Computed values

bare W(110) versus amorphous Si3N4 with surface densities of 4.3 nm⁻² NH2 and 4.3 nm⁻² NH, initial uptake of WCl5 after the inhibitor bis(dimethylamino)dimethylsilane (100 Pa; a layer with a one-molecule gap in each cell wherever it stays), precursor gas at 10 Pa by transition-state theory on rev-vdW-DF2//r2SCAN+rVV10 (no better than guessing on published processes) (remark: this method missed its lab check on sticking probabilities; first steps on ideal surfaces, not a film's selectivity; one patch of a glass that a learned potential made; the slab has a lower form; this approach missed its lab check on selectivity; uptake on W(110) may be too high) → decadic logarithm of the uptake rate ratio r(W(110))/r(Si3N4) at 250 °C 0.0, decadic logarithm of the uptake rate ratio r(W(110))/r(Si3N4) at 400 °C 0.0, decadic logarithm of the uptake rate ratio r(W(110))/r(Si3N4) at 550 °C 0.0